r2SCAN + SOC predicts that C3H7ClOSn (P21/c) has a valence spin splitting of 0.00 meV, a valence spin splitting coefficient α of 0.00 eV Å, a conduction spin splitting of 0.00 meV and a conduction spin splitting coefficient α of 0.00 eV Å. r2SCAN + SOC predicts that RuNiHf2Sb2 (I-42d) has a valence spin splitting of 5 meV, a valence spin splitting coefficient α of 0.18 eV Å and a conduction spin splitting of 1 meV. r2SCAN + SOC predicts that BiAgNa2 (Cmcm) has a valence spin splitting of 0.00 meV, a valence spin splitting coefficient α of 0.00 eV Å, a conduction spin splitting of 0.00 meV and a conduction spin splitting coefficient α of 0.00 eV Å. r2SCAN + SOC gives Ag2BaGeSe2S2 (C2) a valence spin splitting of 0.00 meV, a valence spin splitting coefficient α of 0.09 eV Å, a conduction spin splitting of 0.00 meV and a conduction spin splitting coefficient α of 0.09 eV Å.